DFT results

amorphous SiO₂ with an OH coverage of 4.1 nm⁻², etch step (*O)3Si(OH) + FNO(g) → (*O)3SiF + OH(NO)(g) (FNO replacing OH), at one SiO₄ unit with initial-state Si–O distances of 1.59, 1.61, 1.64 and 1.65 Å, lateral cell area 1.45 nm²; r²SCAN+rVV10 (remark: this method missed its lab check on barriers; a lower path may exist; one patch of a glass that a learned potential made; one site of one small amorphous model; the saddle may be that of another motion; the surface is metastable, as it has a lower form); activation energy from the adsorbed state: 0.66 eV; TS energy relative to separated reactants: 0.09 eV; reverse reaction barrier with the products still adsorbed: 0.79 eV; overall barrier including desorption (largest rise from any state to a later one): 0.66 eV